BLYP+D3(BJ) run on ilmenite-type magnesium metastannate [R-3, No. 148], (0001) surface plane, t_film = 4.8 Å (remark: doubtful: it includes the strain energy of another functional's geometry) finished: surface energy σ = 1.55 J/m²
r2SCAN meta-GGA run on trigonal Al2 In1 Sb3 [P3m1, No. 156], (11-20) surface plane, t_film = 9.0 Å (remark: doubtful: it includes the strain energy of another functional's geometry) finished: surface energy σ = 0.54 J/m²
DFT (PBE) run on trigonal Hf1 O6 Ta2 [P-3m1, No. 164], (11-20) surface plane, t_film = 7.2 Å (remark: doubtful: it includes the strain energy of another functional's geometry) finished: surface energy σ = 0.45 J/m²
DFT (PBEsol) run on arsenopyrite iron sulfarsenide, (001) surface plane, t_film = 10.5 Å (remark: doubtful) finished: surface energy σ = 1.34 J/m²
DFT-LDA run on orthorhombic titanium(II) selenide [Pnma, No. 62], (100) surface plane, t_film = 12.8 Å (remark: doubtful: it includes the strain energy of another functional's geometry) finished: surface energy σ = 1.97 J/m²
DFT (PBEsol) run on monoclinic Pd1 S1 Se1 [P2_1/c, No. 14], (010) surface plane, t_film = 8.6 Å finished: surface energy σ = 0.62 J/m²
DFT (PBEsol) run on scheelite calcium tungsten oxide, (001) surface plane, t_film = 11.5 Å (remark: doubtful: it includes the strain energy of another functional's geometry) finished: surface energy σ = 0.58 J/m²
DFT (PBEsol) run on SrFe2As2 [I4/mmm], (101) surface, 11.3 Å film (remark: doubtful: it includes the strain energy of another functional's geometry) finished: surface energy σ = 1.46 J/m²
DFT (PBE) run on hexagonal Li3P [P63/mmc], (11-20) surface, 6.3 Å film finished: surface energy σ = 0.77 J/m²
DFT-LDA run on Na4ZrCO6 [C2], (100) surface, 9.3 Å film (remark: doubtful: it includes the strain energy of another functional's geometry) finished: surface energy σ = 0.59 J/m²
DFT-LDA run on rhombohedral Al2 C1 S1 [R3m, No. 160], (11-20) surface plane, t_film = 10.4 Å (remark: doubtful: it includes the strain energy of another functional's geometry) finished: surface energy σ = 1.41 J/m²
DFT (PBEsol) run on rhombohedral Ag4 Al1 [R-3m, No. 166], (10-11) surface plane, t_film = 5.0 Å finished: surface energy σ = 1.07 J/m²
SevenNet-0 (machine-learned potential) run on trigonal Al3 Cu1 [P-3m1, No. 164], (10-10) surface plane, t_film = 4.8 Å finished: surface energy σ = 0.75 J/m²
SevenNet-l3i5 (machine-learned potential) run on hcp cobalt metal, (0001) surface plane, t_film = 13.9 Å finished: surface energy σ = 1.75 J/m²; vs measured: Co (β (HCP), P63/mmc): mean surface energy 2.1 J/m²
DFT (PBEsol) run on 4H-gold [P6_3/mmc, No. 194], (0001) surface plane, t_film = 16.8 Å finished: surface energy σ = 0.96 J/m²; vs measured: Au (Fm-3m): mean surface energy 1.39 J/m² (at melting point)
DFT (PBE) run on tetragonal Ge1 Mo1 Si1 [I4mm, No. 107], (110) surface plane, t_film = 11.6 Å finished: surface energy σ = 1.91 J/m²
DFT (PBEsol) run on CuPt-ordered Ga0.5Al0.5As [R3m, No. 160], (11-20) surface plane, t_film = 16.0 Å finished: surface energy σ = 0.77 J/m²
optB86b-vdW run on alpha-cristobalite silicon dioxide, (100) surface plane, t_film = 10.2 Å (remark: doubtful: it includes the strain energy of another functional's geometry) finished: surface energy σ = 2.09 J/m²; vs measured: SiO2 (phase not stated): mean surface energy 0.2577 J/m² (powder, filler surface in air, sum of dispersion and polar components, gravimetric wetting measurement)
LAK run on trigonal Cd1 Hg1 S1 Te1 [P3m1, No. 156], (11-20) surface plane, t_film = 8.7 Å (remark: doubtful: it includes the strain energy of another functional's geometry) finished: surface energy σ = 0.14 J/m²
r2SCAN meta-GGA run on orthorhombic Co1 Ni2 Si6 [Immm, No. 71], (100) surface plane, t_film = 3.8 Å finished: surface energy σ = 1.59 J/m²
r2SCAN meta-GGA run on PdTe2 [Pa-3], (111) surface, 3.8 Å film finished: surface energy σ = 0.61 J/m²
PET-OMat-S (machine-learned potential) run on rhombohedral ordered Cd0.2Zn0.8Se [R3m, No. 160], (11-20) surface plane, t_film = 6.1 Å finished: surface energy σ = 0.30 J/m²
RPBE run on TaNb [Pm-3m], (110) surface, 11.6 Å film (remark: doubtful: it includes the strain energy of another functional's geometry) finished: surface energy σ = 2.07 J/m²
DFT (PBEsol) run on orthorhombic Al1 Ga1 In1 P3 [Imm2, No. 44], (010) surface plane, t_film = 7.9 Å finished: surface energy σ = 0.82 J/m²
DFT (PBEsol) run on hcp aluminium [P6_3/mmc, No. 194], (10-10) surface plane, t_film = 7.4 Å finished: surface energy σ = 0.95 J/m²; vs measured: Al (fcc, Fm-3m): mean surface energy 1.14 J/m²
DFT (PBE) run on monoclinic As1 B3 N2 [C2/m, No. 12], (100) surface plane, t_film = 5.4 Å finished: surface energy σ = 0.11 J/m²
DFT (PBEsol) run on orthorhombic Hf1 N1 Ti1 [Cmmm, No. 65], (100) surface plane, t_film = 7.0 Å finished: surface energy σ = 2.30 J/m²
DFT (PBE) run on D023 zirconium trialuminide [I4/mmm, No. 139], (100) surface plane, t_film = 8.0 Å (remark: doubtful: it includes the strain energy of another functional's geometry) finished: surface energy σ = 1.75 J/m²
DFT (PBE) run on wurtzite AlN [P63mc], (10-10) surface, 8.1 Å film finished: surface energy σ = 2.12 J/m²
PET-OMat-S (machine-learned potential) run on C40 VSi2 [P6222], (0001) surface, 4.2 Å film finished: surface energy σ = 1.96 J/m²
DFT (PBEsol) run on Ti2GaSi [Pmc21], (010) surface, 15.3 Å film (remark: doubtful: it includes the strain energy of another functional's geometry) finished: surface energy σ = 2.42 J/m²
DFT (PBEsol) run on monoclinic ordered Si1.5Ge0.5C [Cc, No. 9], (010) surface plane, t_film = 15.1 Å finished: surface energy σ = 1.50 J/m²